Computed values

When Zn₃Cd₂MgTe₆ (#156) is calculated with DFT (PBEsol) (remark: doubtful), the mean electronic relative permittivity is 8.461 and the long-wavelength refractive index (mean over directions) is 2.909.

We ran rVV10 on Pt3Se4Te2 (C2/m) and found that its computed band gap is 0.00 eV.

When SnPb3Te4 (Pm-3m) is calculated with PET-OMAD-S (machine-learned potential), the shear modulus (Hill average) is 20.96 GPa, the Young's modulus (Hill average) is 54.24 GPa, the highest zone-centre vibration of the computed cell is 78.87 cm⁻¹, the energy of mixing from PbTe and SnTe in the Fm-3m structure is 3.310 meV/atom, the Poisson's ratio (Hill average) is 0.294 and the longitudinal speed of sound in a polycrystal is 3.017 km/s.

When Ni₂V₃ (#139) (+1% [001] uniaxial strain) is calculated with PET-OMat-S (machine-learned potential), the volume is 12.2 Å³ per atom.

We ran r2SCAN meta-GGA on VTa₅ (#65) (+0.75% isotropic strain within the (010) plane) and found that its volume is 17.4 Å³ per atom.

When ZrTiAg (I4mm) (+2% uniaxial strain along [100], other dimensions held) is calculated with HSE06 hybrid DFT, the computed band gap is 0.00 eV.

We ran HSE06 hybrid DFT on GaTi₄O₂S (#187) and found that its formation energy is -1.65 eV per atom.

When Cs2GeP2 (Ibam) (-1.2% biaxial strain in the (100) plane) is calculated with PBEsol+D3, the volume is 31.7 Å³ per atom.